First-principles data

CsCl-type RuZr / r²SCAN / density: 9.22 g/cm³ / energy above competing phases: -218 meV/atom / cohesive energy: 6.71 eV/atom / states at Fermi level: 0.23 per eV per atom
SnPtLi<sub>2</sub> [F-43m, No. 216], (221) slab / r²SCAN+rVV10 / surface energy: 1.1 J/m²
V<sub>4</sub>AlMg<sub>2</sub>LiO<sub>8</sub> [C222, No. 21] / r²SCAN+U / formation energy: -2.6 eV per atom
YNaCs<sub>2</sub>Br<sub>6</sub> [R-3m, No. 166] / r²SCAN / net magnetic moment: 0.0 μB per atom
Cs2ZnTe2 [P42/mcm] / PBEsol / formation energy: -0.9 eV per atom
Na<sub>2</sub>SiS<sub>3</sub> [Cmc2<sub>1</sub>, No. 36], (100) slab / r²SCAN / ionization potential: 5.1 eV
Ga<sub>3</sub>HgPd<sub>2</sub>Rh<sub>2</sub> [P4/mmm, No. 123] / r²SCAN / volume: 15 Å³ per atom
TiZnN<sub>2</sub> [P2<sub>1</sub>, No. 4] / HSE06 / theoretical least direct gap: 3.27 eV
AlZn<sub>2</sub>Ti [P4/mmm, No. 123] / r²SCAN / density: 5.78 g/cm³ / energy above competing phases: -13 meV/atom / cohesive energy: 3.16 eV/atom / states at Fermi level: 0.35 per eV per atom
Hf<sub>7</sub>O<sub>11</sub>N<sub>2</sub> [P1, No. 1] / HSE06 / theoretical band gap: 5.0 eV
NbTlF<sub>8</sub> [P-1, No. 2] / r²SCAN+rVV10 / density: 4.38 g/cm³ / energy above competing phases: 49 meV/atom / cohesive energy: 4.41 eV/atom
WNb<sub>7</sub>Ta<sub>7</sub>PtO<sub>40</sub> [Cm, No. 8] / r²SCANh / formation energy: -2.7 eV per atom
CoInTe2 [C2], (30-1) surface / r²SCAN+rVV10 / surface energy: 0.5 J/m²
Ti<sub>5</sub>C<sub>4</sub>As [P6<sub>3</sub>/mmc, No. 194] / r²SCAN / volume: 11 Å³ per atom
W<sub>6</sub>SrO<sub>12</sub> [R-3, No. 148] / r²SCAN / density: 9.85 g/cm³ / energy above competing phases: 21 meV/atom / cohesive energy: 6.61 eV/atom
VAl<sub>2</sub>O<sub>4</sub> [Imma, No. 74] / r²SCAN+U / formation energy: -3.0 eV per atom
Ba<sub>3</sub>NTe [P6<sub>3</sub>/mmc, No. 194] / r²SCAN / bulk modulus: 27 GPa
KScS2 [R-3m] / r²SCAN / formation energy: -2.0 eV per atom
Fe3B4 [Immm] / r²SCAN / formation energy: -0.2 eV per atom
Ir<sub>7</sub>Sc<sub>4</sub>As<sub>6</sub> [Im-3m, No. 229], He<sub>i</sub> / revTPSS / change of the cell's net moment with one He atom added: 0.00 μB
PtCuS<sub>2</sub> [P2/m, No. 10] / r²SCAN / formation energy: -0.4 eV per atom
Mg<sub>3</sub>Gd<sub>4</sub>CaLi<sub>4</sub>Si<sub>4</sub>O<sub>16</sub>F<sub>8</sub> [P1, No. 1] / r²SCAN / theoretical band gap: 4.5 eV
Ga<sub>4</sub>CuCo<sub>3</sub> [P4/mmm, No. 123], (001) slab / r²SCAN (remark: on (001), next to Cu and Ga) / energy of H2's fragments side by side in r2SCAN: -0.69 eV
MnBeZn14Ge16As24P8 [P1] / r²SCAN / net magnetic moment: 0.0 μB per atom